Q: What does r²SCAN + transition-state theory with r²SCAN vibrations give for the Al-Re compound Al6Re (Cmcm, #63) (Al excess of 0.2 at.%) (remark: this method missed its lab check on diffusion in compounds; a lower path may exist)?
A: The Arrhenius activation energy at 300 °C of the net-transport (not tracer) diffusivity of Al (along b) is 1.78 eV, the log10 of the net-transport (not tracer) diffusivity of Al in cm²/s at 100 °C (along b) is -26.7, the log10 of the net-transport (not tracer) diffusivity of Al in cm²/s at 300 °C (along b) is -18.3, the log10 of the net-transport (not tracer) diffusivity of Al in cm²/s at 400 °C (along b) is -16.0, the prefactor of the net-transport (not tracer) diffusivity of Al (along b) is 0.002 cm²/s and the activation volume of the net-transport (not tracer) diffusivity of Al (along b) is -0.30 atomic volumes.